Computed values

Calculations on orthorhombic Pr2MnN3 (space group Immm) with r2SCAN+rVV10 yield a shear modulus of elasticity of 101 GPa and an E of 251 GPa.